First-principles data

DFT (LDA) predicts that AlBN2 (Pmc21, orthorhombic) (+3% strain applied along the [100] axis) has an energy relative to the unstrained cell of 10.00 meV/atom and a uniaxial stress, positive in tension of 13.24 GPa.